DFT results

InP (indium(III) phosphide), H at an interstitial site (H(i)), charge 0, spin 1/2, about C3v symmetry, nucleus: P with 1 H at 1.46 Å and 3 In at 2.57 Å, 3.02 Å from the atom with the most spin / r²SCAN on HSE06 geometries (remark: this charge is never the stable one; the isotropic part lacks core polarization) / ³¹P isotropic hyperfine interaction a_iso 291 MHz / ³¹P anisotropic hyperfine coupling constant b (A∥ = a + 2b) -16.1 MHz
zinc-blende GaP in F-43m, Hg on Ga's site, charge 0, spin 1/2, about Cs symmetry, nucleus: P with 3 Ga at 2.33 to 2.34 Å and 1 Hg at 2.54 Å, with the most spin / HSE (remark: probably depends on the cell's size; sensitive to the k-mesh; the isotropic part lacks core polarization) / ³¹P isotropic hyperfine interaction a_iso 69.4 MHz / ³¹P anisotropic hyperfine coupling constant b (A∥ = a + 2b) 79.9 MHz